First-principles data

Q: What does r2SCAN give for TiW2AlC2 (space group P63/mmc) (+3% biaxial strain in the (0001) plane, other dimensions held)?
A: The DOS within ~0.4 eV of EF is 0.449 states/eV per atom, the strain-induced change in total energy is 38.20 meV per atom and the average of the two in-plane principal stresses (tension taken as positive) is 15.70 GPa.

Q: What does RS-DDH give for C2N2S (space group Pbca) (+1% (100) biaxial strain)?
A: The computed min. direct gap is 6.607 eV.

Q: What does SevenNet-0+D3(BJ) (machine-learned potential) give for KTaO3 (space group R-3)?
A: The G_VRH is 31.00 GPa, the modulus of elasticity (Hill average) is 81.78 GPa, the ΔE relative to Pm-3m is 57.70 meV per atom, the Hill-averaged Poisson ratio is 0.319, the vL (polycrystal) is 4.473 km s⁻¹ and the S-wave velocity of the polycrystalline material is 2.306 km s⁻¹.
Measurements on KTaO3 (Pm-3m) find a shear modulus of 124 GPa, a Young's modulus of 316 GPa and a Poisson's ratio of 0.27.

Task: estimate the PET-OMAD-S (machine-learned potential) result for Li5PS4Cl2 (space group Amm2) (uniaxial strain ε = -3% along [010]).
Answer: strain-induced change in total energy 1.948 meV per atom and uniaxial stress σ (positive in tension) -1.152 GPa

Q: What does SG4 give for Mg2TiCd (space group P4/mmm)?
A: The DOS within ~0.2 eV of EF is 0.960 states/eV per atom, the average Fermi velocity is 3.059 10⁵ m/s, the G_VRH is 28.25 GPa, the modulus of elasticity (Hill average) is 74.22 GPa, the C11 is 80.04 GPa and the C12 is 71.57 GPa.

Q: What does PBEsol give for Zr8In4GaSn3 (space group I4/mmm) (remark: doubtful)?
A: The DOS within ~0.4 eV of EF is 0.605 states/eV per atom.

Task: estimate the r2SCAN result for CoNiSi2 (space group P21/m).
Answer: magnetization M 0.12 μ_B/atom

Task: estimate the r2SCAN result for BaZn2 (space group Imma).
Answer: average volume per atom 25.7 Å3/atom